DFT results

At the DFT (r2SCAN) level, the (100) surface of Ca3AsN (Pnma) shows an ionization energy of 2.05 eV.